BaTiTe2H2 in Pmm2 was studied in SevenNet-0 (machine-learned potential), where its lowest zone-centre optic mode frequency (negative when imaginary) equals -181.1 1/cm.
CuCdO2 in No. 123 was studied in AM05, where its lowest zone-centre optic mode frequency (negative when imaginary) equals -169.8 1/cm.
Ta3Nb3V2N8 in P3m1 was studied in MACE-MPA-0 (machine-learned potential), where its lowest zone-centre optic mode frequency (negative when imaginary) equals 34.09 1/cm.
trigonal Se in P3221 was studied in DFT (PBE), where its lowest zone-centre optic mode frequency (negative when imaginary) equals 86.85 1/cm.
ZnCdSeTe in No. 156 (under uniaxial strain of +2.4% in the [11-20] direction, other dimensions fixed) was studied in Stillinger-Weber (force field), where its lowest zone-centre optic mode frequency (negative when imaginary) equals 68.20 1/cm.
Within r2SCAN+rVV10, AlN in P-6m2 is found to have a lowest zone-centre optic mode frequency (negative when imaginary) of -246.5 1/cm.
Within DFT (PBEsol), CuAu-ordered GaInP2 in No. 115 is found to have a lowest zone-centre optic mode frequency (negative when imaginary) of 78.37 1/cm.
Within PET-OMat-S (machine-learned potential), TiTaSi2 in P4/mmm is found to have a lowest zone-centre optic mode frequency (negative when imaginary) of -70.63 1/cm.